Simulation summary

Task: estimate the r2SCAN+rVV10, without spin-orbit coupling, averaged at 300 K, over all directions result for orthorhombic ZnAlAsS in Pmn2₁.
Answer: ⟨mh*⟩ 0.41 mₑ

Task: estimate the DFT-r2SCAN result for InZr3N2 in P-6m2.
Answer: bulk modulus B 167 GPa

Q: What does r2SCAN+rVV10 give for the (101) monoclinic ZnBe₂Se₃ surface in Cc?
A: The γ_surf is 0.6 J/m².

Q: What does DFT-r2SCAN give for the (101) tetragonal PrMg₈Zn₄ surface in I4/mmm?
A: The γ_surf is 0.9 J/m².

Task: estimate the DFT-r2SCAN result for rhombohedral Ta₅Ni₈ in R3̄m.
Answer: bulk modulus B 231 GPa

Q: What does DFT-r2SCAN give for tetragonal ScZnGa₂ in P4/mmm?
A: The bulk modulus B is 90 GPa.

Q: What does DD-r2SCANH with spin-orbit coupling give for monoclinic C₆Te₂F₁₂ in P2₁/c?
A: The offset of the lowest direct gap above the band gap computed with DD-r²SCANH is 0.03 eV.

Task: estimate the DFT-HSE06 result for monoclinic Ag₄CdSi₂S₇ in Cc.
Answer: ΔHf -0.5 eV atom⁻¹